DFT results

Th2Pd2In [P4/mbm] | r2SCAN | formation energy from the elements: -0.84 eV per atom
Ta6C3N [R3] | r2SCAN | formation energy from the elements: -0.76 eV per atom